crystal & symmetry & method & remark & energy of formation [eV per atom] \\
\hline
yttrium scandium aluminum nitride (YSc2Al2N5) & C2/m, No. 12 & DFT-PBEsol & - & -1.58 \\
CsZnBAsPO8 & P1, No. 1 & DFT-PBE & doubtful: it includes the strain energy of another functional's geometry & -1.86 \\
CoAg intermetallic & R-3m, No. 166 & DFT-PBEsol & doubtful: it includes the strain energy of another functional's geometry & 0.47 \\
SrPbS2O6 & Pm, No. 6 & DFT (LDA) & doubtful: it includes the strain energy of another functional's geometry & -2.05 \\